Calculated properties

Within PBEsol, Si: the Si(001) surface with 1 Cl, 1 Ge and 3 Si added, structure 0b6c22 is found to have an energy from the start of -1.48 eV.